OH-covered a-SiO2 with 4.1 OH nm⁻², reaction O-H* + O-HfBr3* → (O)2HfBr2* + HBr (later ligand exchange; following O-H* + HfBr4 → O-HfBr3* + HBr; the grafted Hf is bonded to one O and one OH of the surface), A = 1.45 nm² per surface cell by ωB97M-V//r2SCAN+rVV10 (remark: r2SCAN+rVV10 missed its lab check on barriers; one patch of a glass that a learned potential made) → E_act 0.74 eV, reverse barrier from the adsorbed products 0.35 eV, Ea,overall incl. desorption (largest energy increase from any state to a later one) 0.84 eV
clean (0001) facet of α-phase Al2O3, reaction CCTBA → CO* + C11H10Co2O5* (dissociative adsorption), A = 1.37 nm² per surface cell by ωB97M-V//r2SCAN+rVV10 (remark: r2SCAN+rVV10 missed its lab check on barriers; a lower path may exist; a more strongly bound state lies off this path; its electronic state is in doubt) → activation energy from the adsorbed state 1.64 eV, overall energy barrier (largest rise from any state to a later one) 1.64 eV
Si(100)-(2×1), with one H on each dimer atom, reaction Si-H* + MoOCl4 → Si-Cl* + MoHOCl3, 1.18 nm² cell by rev-vdW-DF2//r2SCAN+rVV10 (remark: r2SCAN+rVV10 missed its lab check on barriers; an electron probably moves on adsorption) → activation barrier from the adsorbed state 0.82 eV
clean Si(001)-2×1 with its top two layers of Ge, reaction PH3(g) → PH2* + H* (dissociative adsorption) at the two atoms of one dimer (bare Ge and bare Ge), A = 2.36 nm² per surface cell by r2SCAN+rVV10 (remark: this method missed its lab check on barriers) → activation energy from the adsorbed state 0.96 eV, relative energy of the transition state (zero = separated reactants) -0.11 eV, backward reaction barrier 1.44 eV
InP (001) (clean, 2x4 mixed-dimer reconstruction), reaction Zn(C2H5)2(g) → ZnC2H5* + C2H5* (dissociative adsorption; ZnC2H5 goes to the P atom and C2H5 to the In atom) at the two atoms of one dimer (bare In and bare P), A = 2.77 nm² per surface cell by r2SCAN+rVV10 (remark: this method missed its lab check on barriers; no saddle was found; the barrier from the intact adsorbed state is unknown) → energy barrier measured from the start of the path 0.00 eV
β-Si3N4(0001) with 6.0 NH2 and 6.0 NH per nm², reaction N-Ti(NMe2)3* + NH3 → N-Ti(NH2)(NMe2)2* + HNMe2 (co-reactant's ligand exchange; following N-H* + Ti(NMe2)4 → N-Ti(NMe2)3* + HNMe2; the grafted Ti is bonded to one NH of the surface), 1.50 nm² cell by ωB97M-V//r2SCAN+rVV10 (remark: r2SCAN+rVV10 missed its lab check on barriers) → activation energy from the adsorbed state 0.94 eV, relative energy of the transition state (zero = separated reactants) 0.59 eV, reverse barrier from the adsorbed products 0.35 eV
pristine (100) surface of TiN, reaction [C2H3O2]* + WCl5 → Cl* + [C2H3O2]WCl4* at a full inhibitor layer of acetic acid (bound by AcOH → C2H3O2* + ½ H2; 5.6 per nm²), A = 1.78 nm² per cell by r2SCAN+rVV10 (remark: not checked against measurements; an unconfirmed saddle; the adsorbed precursor is ionized, so this holds only at about one per cell) → activation barrier from the adsorbed state 0.74 eV
w-CoO(0001) with a bridging OH density of 5.7 × 10¹⁴ cm⁻² (Co native oxide model), reaction O-H* + MoOF4 → O-MoF4(OH)*, A = 1.40 nm² per cell by r2SCAN+rVV10 (remark: this method missed its lab check on barriers; a higher saddle may lie on the way; includes a rearrangement of the surface; other bonds change too) → activation barrier from the adsorbed state 0.87 eV
H-covered Ge(001)-2×1, reaction H* + H* → H2(g) (recombinative desorption; both atoms leave one Ge atom) with both atoms from the first of two neighbouring top atoms that aren't dimerised (GeH-H and GeH-H), 2.56 nm² cell by HSE06-D3(BJ)//r2SCAN+rVV10 (remark: r2SCAN+rVV10 missed its lab check on barriers) → E_act 1.73 eV, reverse barrier from the adsorbed products 0.74 eV
clean Si(001)-2×1, reaction Ga (second layer) + Si (top layer) → Ga (top layer) + Si (second layer) (direct exchange between the top two layers; the two bonded atoms swap places directly, with no adatom or vacancy to help), 2.36 nm² cell by HSE06-D3(BJ)//r2SCAN+rVV10 (remark: not checked against measurements; a bare dimer is flat rather than buckled in some state; its electronic state is in doubt) → E_act 1.41 eV, backward reaction barrier 1.98 eV, overall energy barrier (largest rise from any state to a later one) 1.46 eV